DFT results

[r2SCAN] Ag3Ni2Y2 in Cmmm, #65: heat of formation = -0.28 eV atom⁻¹
[r2SCAN] Sc6Ge2SbTe3 in C2/m: unscreened Drude plasma frequency ħω_p = 2.82 eV, smallest eigenvalue of the unscreened plasma frequency tensor = 2.53 eV, lowest plasmon energy ħω_pl = 0.66 eV, interband absorption edge = 0.61 eV, transparency bandwidth above the plasmon resonance = 0.00 eV, percentage of solar radiation absorbed by an opaque slab = 58 %
[r2SCAN+U+rVV10 shifted to the HSE06 gap] TlNpVCl6 in P-31c: absorption threshold for vertical transitions at α = 1 μm⁻¹ = 4.21 eV, calculated absorption onset relative to the band gap = 0.51 eV, absorption threshold for vertical transitions at α = 10 μm⁻¹ = 4.95 eV, direct absorption coefficient at 589 nm = 0.00 per μm, ideal solar cell efficiency η (thickness L = 0.5 μm, direct absorption) = 0.1 %
[r2SCAN+rVV10] TaSe3 in P21/m, #11: heat of formation = -0.72 eV atom⁻¹
[r2SCAN] Ga4Co5Ta in P4/mmm, #123: electron occupation of the 5d subshell per tantalum atom = 4.1, Ta 5d-band center vs. E_F (occupied states) = -2.81 eV, electron occupation of the 3d subshell per cobalt atom = 7.9, Co 3d-band center vs. E_F (occupied states) = -2.06 eV, electron occupation of the 4s subshell per gallium atom = 1.1, Ga 4s-band center vs. E_F (occupied states) = -7.73 eV
[r2SCAN+U] PuTlNaF6 in P-31c, #163: mean Bader effective charge Q_B of Na = 0.91 e, mean Bader effective charge Q_B of Tl = 0.92 e, mean Bader effective charge Q_B of Pu = 2.73 e, mean Bader effective charge Q_B of F = -0.76 e
[r2SCAN+SOC] Ba2CaMoO6 in C2/m: magnitude of the valence-band spin splitting = 0.00 meV, valence-band linear Rashba/Dresselhaus spin-splitting coefficient = 0.00 eV Å, conduction-band spin splitting Δ_c = 0.00 meV, conduction-band spin-splitting coefficient α = 0.00 eV Å
[r2SCAN] Cu3RuLa4 in P4/mmm, #123: mean Bader basin volume V_Bader of La = 23.2 Å³, mean Bader basin volume V_Bader of Ru = 26.1 Å³, mean Bader basin volume V_Bader of Cu = 23.9 Å³